Calculated properties

| formula | space group | case | functional | remark | result | observed |
|---|---|---|---|---|---|---|
| ordered Ga0.75Al0.25N | Pm, No. 6 | -2% biaxial strain parallel to (001) | DFT (PBEsol) | - | volume 10.8 A^3/atom | - |
| GaN | P63/mmc | - | PET-OMAD-S (machine-learned potential) | - | E − E_ZB 565.7 meV/atom | - |
| γ-Si3N4 | Fd-3m | +0.5% biaxial strain in the (001) plane | GFN1-xTB (tight binding) | - | strain energy per atom 0.720 meV/atom; mean biaxial stress (tension positive) 2.540 GPa | - |
| In5PSb4 | R3m | -1.5% uniaxial strain along [0001] | PET-OMAD-S (machine-learned potential) | - | volume 32.4 A^3/atom | - |
| GaAl2P2Sb | P3m1 | - | DFT (r2SCAN) | - | Hill-averaged shear modulus G_H 44.21 GPa; modulus of elasticity (Hill average) 110.5 GPa; single-crystal elastic constant C11 137.2 GPa; single-crystal elastic constant C12 41.12 GPa; single-crystal elastic constant C13 36.25 GPa | - |
| wurtzite MgTe | - | - | GW (G0W0 from LDA) | - | calculated lowest direct bandgap 3.409 eV | band gap 3.49 eV (β, wurtzite, direct) |
| B1 AlSb | - | - | hybrid DFT (HSE06) | - | calculated band-gap energy 0.00 eV | AlSb (zincblende, F-43m): band gap 1.62 eV |
| Zr2Ni2In | P4/mbm | - | MACE-MPA-0 (machine-learned potential) | - | volume 17.5 A^3/atom | - |
| SbVTe4 | P63/mmc | - | vdW-DF-C09 | - | electronic DOS in a window of about ±0.4 eV centered on the Fermi energy 0.683 states/eV per atom; spin polarisation near the Fermi level 41.96 %; maximum local spin moment 1.484 μ_B | - |
| Co3In2Te2 | R-3m | spins ferromagnetic | BLYP | doubtful: it includes the strain energy of another functional's geometry | formation energy per atom 0.33 eV atom⁻¹ | - |
| NaSbSe2 | P2/c, No. 13 | - | DFT (PBE) | - | formation energy per atom -0.64 eV atom⁻¹ | - |
| ordered Ga0.25Al0.75As0.5Sb0.5 | P3m1, No. 156 | - | DFT (PBEsol) | - | calculated band-gap energy 0.00 eV | - |
| Co9IrRh2 | P-62m, No. 189 | - | DFT (PBEsol) | - | calculated band-gap energy 0.00 eV | - |
| BiCuPdSn | P3m1, No. 156 | - | MACE-MPA-0 (machine-learned potential) | - | K_0 74 GPa | - |
| MoB | I41/amd | - | TPSS | doubtful: the average over energy may be far from the value at the Fermi level itself, and can even change the other way | electronic DOS in a window of about ±0.2 eV centered on the Fermi energy 0.321 states/eV per atom | - |
| Au4PbSnP4 | Amm2 | - | DFT (PBE) | - | volume 21.5 A^3/atom | - |